DFT results

VAu6Ag (P4/mmm, no. 123) / HSE06 (remark: doubtful: the cells may be in different spin or electronic states, so their differences needn't come from the stated change) / DOS within ~0.4 eV of E_F: 0.337 states/eV per atom / maximum local spin moment: 2.829 μ_B
Ni3PtSi4Ge4 (I4/mmm, no. 139) / r²SCAN / calculated VBM–CBM gap: 0.00 eV